First-principles data

monoclinic NaAg2Tl3S6 (C2/m, no. 12) by WC (remark: doubtful: it includes the strain energy of another functional's geometry) → energy of mixing from AgTlS2 and NaTlS2 in the R-3m structure 12.02 meV/atom